Simulation summary

HSE06 hybrid DFT predicts that La3Zn2Ga (Cmmm) has a DOS near EF (about ±0.2 eV) of 0.868 states/eV per atom.
rev-vdW-DF2 gives BaRhCu2 (R-3m) a DOS near EF (about ±0.2 eV) of 0.527 states/eV per atom and an average vF of 4.634 10⁵ m/s.
GGA-PBEsol predicts that IrPdSi2 (P2_1/m, no. 11) has a DOS near EF (about ±0.2 eV) of 0.230 states/eV per atom, a Hill-averaged shear modulus GH of 87.04 GPa, a VRH-averaged elastic modulus E of 227.8 GPa, a Hill-averaged Poisson ratio of 0.308, a longitudinal sound velocity vl (polycrystalline) of 5.541 km s⁻¹ and a transverse elastic wave velocity in the polycrystal of 2.916 km s⁻¹.
optPBE-vdW predicts that Ag3Cu2 (I4/mmm, no. 139) has a DOS near EF (about ±0.2 eV) of 0.287 states/eV per atom.
HISS predicts that the (100) surface of YGeS (I4/mmm) (5.6 Å film) (remark: doubtful) has a DOS near EF (about ±0.2 eV) of 0.288 states/eV per atom.
HSE06 hybrid DFT predicts that Hf2ZrC2N(11-20) surface (P-3m1, no. 164) (6.5 Å slab) has a DOS near EF (about ±0.2 eV) of 0.338 states/eV per atom.
GGA-PBEsol gives the (11-20) surface of HfV3In2C2 (P3m1) (4.6 Å film) a DOS near EF (about ±0.2 eV) of 0.478 states/eV per atom.
rMS-RPBEl gives BaMg (P4/mmm) a DOS near EF (about ±0.2 eV) of 0.867 states/eV per atom and an average vF of 4.935 10⁵ m/s.